Computed values

TiC [Fm-3m, #225], iridium diffusing by the vacancy mechanism, Ti-site substitutional–vacancy pair, vacancy also on the Ti site
functional: PBEsol on r²SCAN geometries
remark: the same calculation in r2SCAN missed its lab check
extrinsic diffusion activation energy (fixed vacancy concentration): 6.23 eV

homogeneous gas reaction in which MoCl5 and Al(C2H5)3 swap ligands to yield Mo(C2H5)Cl4 and Al(C2H5)2Cl
functional: PBE0-D3(BJ)//ωB97X-D3(BJ)
remark: not checked against measurements
ΔH_rxn at 298 K: -113.5 kJ mol⁻¹

an extra Pt atom in amorphous Si3N4, charge 0, mean over cells
functional: HSE06 on r²SCAN geometries
remark: not checked against measurements; a learned potential made the glass; the guest binds to a flaw of the glass in some cells; a lower path may be missing; the glass settles at the lowest site, which raises the barrier
barrier to diffuse 10 Å from its lowest-energy site: 3.81 eV

GaN(0001) with three Cl for every four top Ga atoms, one impact of a neutral 35 eV Ar atom, impinging along the normal, 0.1 Å off the middle of the widest gap between top atoms, lateral distances 0.89 Å to Ga sitting 0.1 Å below the top and 0.96 Å to N sitting 0.7 Å below the top, 0 K slab, when the force on the projectile peaks
functional: RPBE on r²SCAN geometries
remark: not checked against measurements; one trajectory, not a mean
potential energy change ΔE_pot from the resting slab and far-off projectile: 17.11 eV

β-ZrF4(100) with one added ZrF4 unit, ligand transfer F* + AlCl(CH3)2 → Cl* + AlF(CH3)2, which hands Cl to the added Zr atom (originally bonded to 6 F; already with 1 Cl in place of as many F), surface area of 1.54 nm² per cell
functional: r²SCAN+rVV10
remark: this method missed its lab check on barriers; a lower path may exist
Ea from the adsorbed state: 0.95 eV
ETS relative to the separated reactants: -0.67 eV
reverse reaction barrier with the products still adsorbed: 0.74 eV

amorphous In-Ga-Zn oxide (In:Ga:Zn = 1:1:4), O atom (bonded to 4 Zn; 2.52 Å from the defect) at an O vacancy (charge 0; the missing O was bonded to 3 Zn; nearest metals Zn at 1.6 Å, Zn at 1.7 Å, Zn at 2.1 Å, Zn at 3.0 Å and Zn at 3.0 Å)
functional: HSE06 on r²SCAN geometries
remark: such values missed their lab check; a learned potential made the glass
oxygen-17 quadrupolar coupling C_Q: 1.77 MHz

Re [P6_3/mmc, #194], free-standing 0.48 nm thick (10-10) film, 4 atomic layers, Re termination top and bottom, bulk-truncated d12 = 0.80 Å
functional: PBEsol on rescaled r²SCAN geometries
remark: this method missed its lab check on elements' work functions
work function Φ: 4.75 eV

zinc-blende SiC, interstitial nitrogen atom, spin state with total moment 1 μB for defect charge 0 and 0 μB for defect charge -1
functional: HISS
remark: a lower electronic state was found; such values missed their lab check
vertical defect-to-conduction-band transition energy, initial charge -1: 1.10 eV
photon energy of vertical emission on hole capture at charge -1, if radiative: 1.65 eV